MnCuTlBr₆ (space group P312) by HSE06 -> maximum absolute site-projected moment within Mn spheres 4.52 μB, maximum absolute site-projected moment within Cu spheres 0.11 μB